elementary step SiH₃I* + * → SiH₂I* + H* on Mo₃Si(110) with Si termination / r2SCAN+rVV10//rev-vdW-DF2 (remark: the same calculation in rev-vdW-DF2 missed its lab check; it probably has a faster way to split; the top lies below the separated reactants or products) / activation energy from the adsorbed reactant 0.17 eV / transition-state energy referenced to the vapour-phase reactant -1.67 eV
cyclo[C(CHCH)CCHCHCHCH]_ads → cyclo[C(CHCH)CCCHCHCH]_ads + H_ads at the molybdenum (321) surface / optB88-vdW//rev-vdW-DF2 (remark: the same calculation in rev-vdW-DF2 missed its lab check) / activation energy from the adsorbed reactant 0.18 eV
the reaction SiF4* → SiF3* + F* on Ir(111) / rev-vdW-DF2 (remark: this method missed its lab check) / activation energy from the adsorbed reactant 0.98 eV / transition-state energy referenced to the vapour-phase reactant 0.77 eV
Cu(P(CH₃)₃)* → Cu* + P(CH₃)₃* over the Al-terminated θ-CuAl₂ (001) surface / RPBE//rev-vdW-DF2 / activation energy from the adsorbed reactant 0.92 eV
the reaction SiClN(CH3)2* → N(CH3)2* + SiCl* on Si-terminated tetragonal MoSi2(112) / r2SCAN+rVV10//rev-vdW-DF2 (remark: the same calculation in rev-vdW-DF2 missed its lab check) / activation energy from the adsorbed reactant 0.22 eV
reaction Rh(acac)(CO)2* → Rh(acac)(CO)* + CO* on Rh(111) precovered with 5.1 H per nm², 1.57 nm² cell, acac: acetylacetonate / rev-vdW-DF2 (remark: this method missed its lab check on clean surfaces' barriers) / activation energy from the adsorbed reactant 0.29 eV / transition-state energy referenced to the vapour-phase reactant -2.88 eV / ΔΔE_TS (covered − clean, each vs. gas phase) 0.15 eV
the reaction Mo(NH)Cl3* → Mo(NH)Cl2* + Cl* on Mo/N-terminated β-Mo2N(001) / RPBE//rev-vdW-DF2 (remark: the program warned about an electronic state) / activation energy from the adsorbed reactant 0.46 eV
AlH₂–N(CH₃)₃ bond cleavage in adsorbed AlH₂(N(CH₃)₃), leaving AlH₂* and N(CH₃)₃*, on the Al/Ni-terminated (110) surface of NiAl / rev-vdW-DF2 (remark: this method missed its lab check) / activation energy from the adsorbed reactant 0.71 eV
AlH₂Cl* dissociation to AlH₂* + Cl* on the (110) face of the γ phase of TiAl, Al-terminated / r2SCAN+rVV10//rev-vdW-DF2 (remark: the same calculation in rev-vdW-DF2 missed its lab check; a bond is so stretched that an adsorbate may be little more than its pieces; the slab's lower magnetic state isn't used) / activation energy from the adsorbed reactant 0.64 eV
the reaction cyclo[CH2CH2CH2CHCHCH]* → chd* + H* on Cu(111), chd: 1,3-cyclohexadiene / optB88-vdW//rev-vdW-DF2 (remark: the same calculation in rev-vdW-DF2 missed its lab check) / activation energy from the adsorbed reactant 0.92 eV
reaction AlCpI* → Al(Cp)* + I* on Al/Sc-terminated Al3Sc(111) / r2SCAN+rVV10//rev-vdW-DF2 (remark: the same calculation in rev-vdW-DF2 missed its lab check) / activation energy from the adsorbed reactant 0.06 eV
elementary step AlH₂Cl* + * → AlHCl* + H* on Al₃Ti(110) with Al termination / RPBE//rev-vdW-DF2 / activation energy from the adsorbed reactant 0.40 eV / transition-state energy referenced to the vapour-phase reactant -1.03 eV